According to MACE-MPA-0 (machine-learned potential), a neutral Al vacancy (next to 1 P and 3 Sb) in Al4PAsSb2 (#160) (32 atoms per supercell, pure elements as reference) has a defect formation enthalpy ΔH_f of 1.71 eV.
According to hybrid DFT (HSE06), a Ge substitutional on P in SnZn2SiP4 (#82) (substituted fraction x = 1/16) has a calculated widest gap in the density of states around E_F of 1.212 eV and a calculated energy gap between occupied and unoccupied states of 0.000 eV.
At the hybrid DFT (HSE06) level, ordered YTe0.5S0.5(11-20) (#194) (slab thickness = 10.0 Å) (remark: doubtful: it includes the strain energy of another functional's geometry) shows a surface energy σ of 0.98 J m-2.
At the PET-OMAD-S (machine-learned potential) level, YSc2Hf3C3N3 (Cm) shows a formation energy per atom of -1.41 eV per atom.
At the PBEsol+DMFT level, V2NiS4 (#12) shows a max. long-lived d moment (PM state) of 0.398 μ_B, a highest instantaneous on-site magnetic moment of the d electrons of 1.852 μ_B and a quasiparticle mass enhancement factor m*/m_b of 1.477.
According to hybrid DFT (HSE06), ZnBeTeS (#8) (remark: doubtful: it includes the strain energy of another functional's geometry) has a formation energy per atom of -0.69 eV per atom.
According to PBEsol+DMFT, Fe5Ga3 (Cmmm) has a calculated bandgap of 0.00 eV.
At the TASK level, PtPdMnO6 (#149) shows a magnetization M of 0.33 μ_B/atom.
At the DFT-PBEsol level, PdLa4SeO2 (#10) shows a density of states within about 0.4 eV of the Fermi energy of 0.561 states/eV per atom.
At the DFT (LDA) level, In2AuNa3 (#227) shows a density of states within about 0.4 eV of the Fermi energy of 0.340 states/eV per atom.
According to r2SCAN+SOC, a Mo substitutional on Nb in FeNb4P (#124) (substituted fraction x = 1/16) has a density of states within about 0.4 eV of the Fermi energy of 0.867 states/eV per atom.
According to DFT (LDA), Sn2CdPbSe4 (#47) (remark: doubtful: it includes the strain energy of another functional's geometry) has a formation energy per atom of -0.45 eV per atom.
According to DFT (r2SCAN), the (110) surface of Ta4Rh5In (P4/mmm) (8.1 Å film) has a surface energy σ of 2.43 J m-2.
At the hybrid DFT (HSE06) level, an Au substitutional on Ag in AgHf2S4 (#227) (25% Au substitution) shows a density of states within about 0.4 eV of the Fermi energy of 0.327 states/eV per atom.
At the rev-vdW-DF2 level, MgBa2H6(111) (#225) (slab thickness = 13.8 Å) shows an E_vac − E_VBM of 3.98 eV.
According to DFT-PBEsol, CdAs2 (#33) has an atomic volume of 26.9 A^3/atom.